DFT results

Formula; Space group; Case; Method; Remark; ΔE_f [eV/atom]; expt.
TaNbPSbS2; #6; 2 + 2 superlattice; PET-OMAD-S (machine-learned potential); -; -0.75; -
CsK3Cd2Hg2Sb4; #6; 1 + 1 superlattice; GGA-PBEsol; doubtful: it includes the strain energy of another functional's geometry; -0.36; -
Ga3SbAs2; #156; -; PET-OMAD-S (machine-learned potential); -; -0.22; -
InGaAsBi; #25; -; PET-MAD-S 1.6 (machine-learned potential); -; -0.17; -
CsSnClI2; #123; -; GGA-PBEsol; doubtful: it includes the strain energy of another functional's geometry; -1.24; -
Ti4Al2BiSb; #25; 2 + 2 superlattice; SCAN; doubtful: it includes the strain energy of another functional's geometry; -0.27; -
rutile NbO2; P42/mnm; -; GGA-PBEsol; -; -2.65; formation enthalpy -797 kJ/mol (rutile type)
GaBP2; P3m1; -; GGA-PBEsol; -; -0.15; -
CoNiB2; #38; -; GGA-PBE; doubtful: it includes the strain energy of another functional's geometry; -0.26; -
Hf2N2IBr; -; two-dimensional crystal; AM05; doubtful: it includes the strain energy of another functional's geometry; -1.77; -
TiNbCuRuAl4; P-4m2; 2 + 2 superlattice; revPBE; -; -0.30; -
CsRbO2; #59; 1 + 1 superlattice; MACE-MPA-0+D3(BJ) (machine-learned potential); -; -1.23; -